Simulation summary

- Ba2Cu2S3O (Fmmm): HSE06 (remark: doubtful: the cell and its end members may not have kept one structure) energy relative to the composition-weighted average of BaCuO2 and BaCuS2 in their P4/mmm forms 95.84 meV/atom